First-principles data

- amorphous SiO2 with 4.1 OH per 100 Å² of surface, reaction O-H* + HfCp2Cl2 → O-Hf(C5H5)2Cl* + HCl (HfCp2Cl2 = dichlorobis(cyclopentadienyl)hafnium), simulation cell cross-section 1.45 nm²: ωB97M-V//r²SCAN+rVV10 (remark: r2SCAN+rVV10 missed its lab check on barriers; a lower path may exist; one patch of a glass that a learned potential made; the slab has a lower form) E_TS relative to the separated reactants -0.43 eV